formula  symmetry  method  result
AgCuCd2F8  P-1  r2SCAN+U  electrons per atom (filled shells, Ag 4d) 9.3; band centre from the valence band top (filled shells, Ag 4d) -2.20 eV; electrons per atom (filled shells, Cu 3d) 9.1; band centre from the valence band top (filled shells, Cu 3d) -3.07 eV; electrons per atom (filled shells, Cd 4d) 10; band centre from the valence band top (filled shells, Cd 4d) -5.88 eV
HgO$_{8}$Tc$_{2}$Y  P$\bar{3}$m1  r2SCAN+rVV10  plasma frequency 1.21 eV; rms Fermi velocity 1.70 ×10⁵ m/s; resistivity times mean free path 60.1 ×10⁻¹⁶ Ω m²; lowest plasma frequency 0.74 eV; highest plasma frequency 1.39 eV; resistivity times mean free path along best axis 47.0 ×10⁻¹⁶ Ω m²